Computed values

| formula | space group | case | functional | remark | result |
|---|---|---|---|---|---|
| the reaction CH3CHC(C)O* + O* → CH2CHC(C)O* + OH* on Ru(10-15) | - | - | RPBE//rev-vdW-DF2 | - | activation barrier from the separately adsorbed reactants 1.92 eV |
| gas-phase reaction NbO(NEt2)3 → NbO(NEt2)2 + NEt2 | - | - | PBE0-D3(BJ) | not checked against measurements | bond dissociation enthalpy at 298 K 338.8 kJ/mol; reaction entropy at 298 K and 1 bar 204 J/(mol K) |
| the aqueous equilibrium [VOCl(OH)(H2O)3]⁺ + Cl⁻ + H⁺ ⇌ [VOCl2(H2O)3]⁺ + H2O | - | - | ωB97M-V/SMD//B3LYP-D4 with 12 explicit outer waters | not checked against measurements, and ωB97M-V/SMD's mean absolute error on binding constants is 1.8 log units | log10 of the equilibrium constant at 25 °C -6.6; standard Gibbs energy of reaction at 25 °C 37.8 kJ/mol |
| Cu_4 cluster on OH/H-terminated Si(100)-(2×1) (one OH and one H per dimer, all OH on the same side of the dimer row) | - | - | r²SCAN+rVV10 | this method missed its lab check; reactions weren't searched for, so a lower one may exist | energy of a form that breaks surface bonds, relative to the lowest intact form -0.72 eV |
| single H2O inserted into amorphous In-Ga-Zn oxide (2:1:3 cation ratio) as an intact molecule or an OH pair | - | at a site beside a void where it rests at charge 0 as two hydroxyls, with O bonded to Ga at 2.02 Å, In at 2.12 Å, and O bonded to Ga at 1.89 Å, Zn at 2.06 Å, In at 2.43 Å | DD-PBE0 | a learned potential made the glass; not checked against measurements, and a related check on crystals missed; one site in one model | energy as two hydroxyls less that as the whole molecule -0.55 eV |
| non-crystalline Ga2O3 | - | O atom (bonded to 3 Ga; 2.53 Å from the defect) at an O vacancy holding one H (charge +1; as H on metal; the missing O was bonded to 3 Ga; nearest metals Ga at 1.8 Å, Ga at 1.9 Å, Ga at 2.4 Å, Ga at 3.3 Å and Ga at 3.6 Å) | r2SCAN | such values missed their lab check; a learned potential made the glass | quadrupole coupling C_Q of ¹⁷O 6.50 MHz; field-gradient asymmetry η 0.28 |
| amorphous InGaZnO4 | - | In atom (bonded to 4 O and 1 H; to 5 O without the defect; 2.00 Å from the defect) at an O vacancy holding one H (charge +1; as H on metal; the missing O was bonded to 2 In and 1 Ga; nearest metals Ga at 1.9 Å, In at 2.1 Å, In at 2.7 Å, In at 3.5 Å and In at 3.6 Å) | HSE06 on r²SCAN geometries | such values missed their lab check, which had only other elements; a learned potential made the glass; the sign means little, as η is near 1 | quadrupole coupling C_Q of ¹¹⁵In -141 MHz |
| first transition state in the aqueous oxidation of the Si-Ge bond of SiH(GeH3)(OH)-GeH3 (a cluster model of SiGe) by HO2⁻ | - | 3 further explicit waters, etchant at 1 mol/L, multistep oxidation; at this point: Si-O forms | B3LYP-D4/C-PCM | - | Si-Ge distance (bond to the leaving group) 2.396 Å; magnitude of the imaginary frequency 106 cm-1; Si-O distance (forming bond) 2.396 Å; angle between the forming bond and the bond to the leaving group 80 degrees |
| amorphous indium gallium zinc oxide with an atomic ratio of In:Ga:Zn = 2:1:2 | - | Ga atom (bonded to 6 O at 1.89 to 2.10 Å), quenched structure 4, no defects | LAK on r²SCAN geometries | such values missed their lab check; a learned potential made the glass; the sign means little, as η is near 1 | quadrupole coupling C_Q of ⁷¹Ga 14.5 MHz |
| a free-standing (011) film of 8 cation layers cut from polar orthorhombic (Pca21) HfO2 | - | polar axis c, in-plane lattice relaxed, with areas as cut, with 1 × (OH⁻ added on the positive face and H⁺ added on the negative face) per 37 Å² cell | r²SCAN+rVV10 | not checked against measurements | polar displacement in the film's middle as a share of the bulk's (along the bulk's direction) 112 %; polar displacement of the cations relative to the anions in the film's middle (in-plane magnitude) 0.230 Å; polar displacement of the cations relative to the anions in the film's middle (toward the positive face) 0.227 Å |
| transition state of the gas-phase reaction Si(CH3)3(N(CH3)2) + SiH3OH → Si(CH3)3(OSiH3) + HN(CH3)2 | - | singlet path; second reactant: a molecular model of a lone silanol, in its smallest model; surface modeled: silica | ωB97X-D3(BJ) | - | H-N distance (forming bond) 1.07 Å; H-N Mayer bond order (forming bond) 0.79 |
| loss of one O atom from adsorbed CHCHO to the Cu(111) surface, leaving C2H2* and O* | - | - | RPBE//rev-vdW-DF2 | not checked against measurements | reaction energy (each species adsorbed separately) 0.78 eV |
| cubic CaIn | Pm-3m | - | RPBE + Boltzmann transport with electron-phonon scattering | the same calculation in r2SCAN missed its lab check on Hall coefficients for a constant mean free path; the lattice has imaginary phonons at 295 K in one or more functionals | ordinary weak-field Hall coefficient at 295 K (negative if electron-like) -0.586 ×10⁻¹⁰ m³/C; phonon-limited Hall mobility at 295 K 3.7 cm²/(V s) |
| SrTiO3–BaTiO3 perovskite superlattice with (001) orientation | - | 1 and 3 cation planes in turn, stress-free, space group Cm, pseudocubic axes a ≤ b, single domain at 0 K and fixed strain | r²SCAN+rVV10 with PBEsol's Born charges and ε∞ | this method missed its lab check; functionals disagree over twofold along one direction; the cell is polar, so this may be a frozen ferroelectric's response; omits the quantum motion that keeps real SrTiO3 non-polar | lowest principal static permittivity 38.8; middle principal static permittivity 76.7; highest principal static permittivity 88.6 |
| RuCp2 adsorbed on Mo(110), with half a layer of O in threefold hollows (2×1) | - | coverage 0.89 per nm², intact | r²SCAN+rVV10 | - | shortest nonbonded distance from adsorbate C to surface Mo 3.14 Å; largest change in C-C bond length on adsorption 0.014 Å |
| the reaction C2H2* → CHC* + H* on Al-terminated Al3Ti(110) | - | - | RPBE//rev-vdW-DF2 | - | activation barrier from the adsorbed reactant 0.96 eV; energy of the transition state relative to the gas-phase reactant -0.53 eV |
| normal-density SiO2 continuous random network generated by bond switching | - | one CH4 molecule, at the transition state in the bottleneck of one simulation cell, within a ring of 7 Si and 7 O, centered 2.29 Å from the nearest atom of the unperturbed glass, shortest contact H···O 2.18 Å | r²SCAN+rVV10 | the glass is a bond-switching model | harmonic wavenumber of the guest with the glass held still (13th highest mode) 270 cm-1; harmonic wavenumber of the guest with the glass held still (14th highest mode) 220 cm-1 |
| gas-phase reaction Si(CH3)3(N(CH3)2) + Si(NH2)4 → Si(CH3)3(NHSi(NH2)3) + HN(CH3)2 | - | second reactant: a molecular model of an amino group; surface modeled: silicon nitride | ωB97X-D3(BJ) | - | Si-N distance (new bond in the first product) 1.74 Å; Si-N Mayer bond order (new bond in the first product) 1.07; Hirshfeld charge on the Si at the reaction site in the first product 0.42 e; H-N distance (new bond in the second product) 1.01 Å; H-N Mayer bond order (new bond in the second product) 0.98 |
| the reaction SiI3N(C(CH3)(NCH(CH3)2))(CH(CH3)2)* → iPr-amd* + SiI3* on Si-terminated CoSi2(111) | - | iPr-amd: N,N'-diisopropylacetamidinate | rev-vdW-DF2 | this method missed its lab check | energy of the transition state relative to the gas-phase reactant 1.66 eV |
| P21/c ZrO2 with 12.5% Ge on the cation sublattice in a layered arrangement that sequentially fills neighboring cation planes normal to the polar-phase a axis | - | σ = 0, Zr28Ge4O64 supercell | r2SCAN | - | mean static permittivity (at fixed strain) 20.4; lowest principal static permittivity (at fixed strain) 16.9; middle principal static permittivity (at fixed strain) 21.2; highest principal static permittivity (at fixed strain) 23.0 |
| Cl⁻ substitution at [PtCl5(OH)]²⁻ in water (consuming H⁺ and giving [PtCl6]²⁻ + H2O) | - | - | ωB97M-V/SMD//B3LYP-D4 with 12 explicit outer waters plus a DLPNO-CCSD(T) correction found without them | not checked against measurements, and ωB97M-V/SMD's mean absolute error on binding constants is 1.8 log units | log10 of the equilibrium constant at 25 °C 6.8 |
| Si3N4 film on the Si(001) substrate | - | interstitial H (charge -1; 1.1 Å into the amorphous Si3N4 from the interface; nearest its centre are H at 0.0 Å, Si at 1.5 Å and Si at 2.2 Å) in a stack | PBEsol on HSE06 geometries | atoms' shifts narrowly missed their lab check; one small model of the interface | initial-state Si 2p binding-energy shift caused by the defect (one atom 3.2 Å from the defect's centre) -0.61 eV; initial-state N 1s binding-energy shift caused by the defect (one atom 3.3 Å from the defect's centre) -0.55 eV; initial-state Si 2p binding-energy shift caused by the defect (one atom 3.4 Å from the defect's centre) -0.23 eV; initial-state Si 2p binding-energy shift caused by the defect (one atom 3.5 Å from the defect's centre) -0.31 eV |
| GeSi3 | P-4m2 | interstitial H, an ordered alloy, with the pure elements as reservoirs | r²SCAN with HSE06 band edges | a lower state may be missing; not checked against measurements | formation energy with Fermi level in mid gap 1.36 eV; most stable charge with Fermi level in mid gap 1 e |
| clean Ge(001)-(2×1) with its surface layer replaced by Si | - | reaction SiH3CH3(g) → SiH2CH3* + H* (dissociative adsorption) at the two atoms of one dimer (bare Si and bare Si), surface cell area 2.56 nm² | r²SCAN+rVV10 | - | Si-Si distance at the transition state (a bond that the reaction forms) 2.83 Å; H-Si distance at the transition state (a bond that the reaction forms) 1.60 Å; Si-H distance at the transition state (a bond that the reaction breaks) 1.73 Å; lower bound on the transition state's imaginary frequency 140 cm-1 |
| orthorhombic ZrCuGe | Pnma | r2SCAN-optimized geometry with lattice parameters b < a < c | HSE06 | - | product ρλ of resistivity and mean free path (constant mean free path, along a) 14.8 ×10⁻¹⁶ Ω m²; product ρλ of resistivity and mean free path (constant mean free path, along b) 24.6 ×10⁻¹⁶ Ω m²; product ρλ of resistivity and mean free path (constant mean free path, along c) 25.6 ×10⁻¹⁶ Ω m²; product ρλ of resistivity and mean free path (constant mean free path, from the conductivity's mean over directions) 20.4 ×10⁻¹⁶ Ω m² |
| gas-phase ion-pair formation e⁻ + Ir(EtCp)(CO)2 → Ir(EtCp)(CO)⁻ + CO⁺ + e⁻ | - | - | B2GP-PLYP-D3(BJ)//ωB97X-D3(BJ) | not checked against measurements | thermochemical threshold energy at 0 K 15.46 eV |
| clean Ir(111) surface | - | O atom (bonded to S, and to Ir of the surface) of intact adsorbed SO2, surface coverage 0.98 nm⁻² | PBEsol ΔSCF on r²SCAN+rVV10 geometries | - | core-level O 1s binding energy (from the Fermi level, calibrated to one measured line) 530.44 eV |
| MFM capacitor of o-phase (Pca21) Hf0.5Zr0.5O2 (001) with its NbN(001) top and bottom electrodes shorted | - | 8 cation planes thick, ordered alloy, rock-salt NbN strained to fit the film, abrupt single-domain model, polarization counted from cubic fluorite, at the interface that the polarization points away from | r²SCAN+rVV10 | not checked against measurements; the electrode is strained by up to 6.6%; the film became distorted at an interface; the film reconstructed here | areal density of contacts from the film's Hf to the electrode's Nb 15.1 per nm²; shortest length of contacts from the film's Hf to the electrode's Nb 3.30 Å; mean length of contacts from the film's Hf to the electrode's Nb 3.61 Å |
| cubic Al | Fm-3m | (111) cleavage through a layer of substitutional Au on Al sites, 3.63 Au atoms/nm² (1 per 4 primitive surface cells), charge-neutral supercell, cleaved between atomic layers 2.30 Å apart | r2SCAN | - | rigid separation energy (at a rigid opening of 0.25 Å) 0.156 J/m²; rigid separation energy (at a rigid opening of 0.45 Å) 0.396 J/m²; rigid separation energy (at a rigid opening of 0.65 Å) 0.645 J/m²; rigid separation energy (at a rigid opening of 0.9 Å) 0.911 J/m²; rigid separation energy (at a rigid opening of 1.4 Å) 1.272 J/m²; rigid separation energy (at a rigid opening of 2.2 Å) 1.553 J/m² |
| a single Bi adatom on bare α-Al2O3(0001) | - | unreacted with the surface | HSE06+D3(BJ)//r²SCAN+rVV10 | the same calculation in r2SCAN+rVV10 missed its lab check | binding energy against the free atom (positive if bound) 1.04 eV |
| non-crystalline Al2O3 layer over a non-crystalline InGaZnO4 underlayer | - | Al atom (bonded to 3 O at 1.77 to 2.01 Å; 1.6 Å from the defect's centre; 3.7 Å into the amorphous Al2O3 from the interface) at an O vacancy (charge 0; 5.1 Å into the amorphous Al2O3 from the interface) in a stack | HSE06 | one small model of the interface | intrinsic-atomic-orbital (IAO) charge of Al (ground state) 0.84 e |
| the gas-phase ligand exchange GeCl4 + Al(CH3)3 → GeCl3CH3 + Al(CH3)2Cl | - | - | r²SCAN-D4//ωB97X-D3(BJ) | not checked against measurements | activation enthalpy at 298 K (from separated reactants, singlet path) 39.0 kJ/mol |